Ta₂Se [No. 129], neutral V_Ta (8-fold site), supercell of 24 atoms, under tantalum-rich conditions by PET-OMat-S (machine-learned potential) (remark: doubtful: it includes the strain energy of another functional's geometry) -> formation enthalpy 1.0 eV
Al₆PAs₅ [No. 8], neutral V_As (site 1 of 5), 24 atoms per supercell, pure elements as reference by DFT-r2SCAN (remark: doubtful: it includes the strain energy of another functional's geometry) -> formation enthalpy 4.3 eV
germanium nitride [No. 220], neutral V_Ge, supercell of 28 atoms, under nitrogen-rich conditions by DFT-PBEsol -> formation enthalpy 7.9 eV
Bi2Te2Se, neutral Bi-on-Se antisite in a sheet, 35-atom cell, from the pure elements by revPBE (remark: doubtful: it includes the strain energy of another functional's geometry) -> formation enthalpy 2.0 eV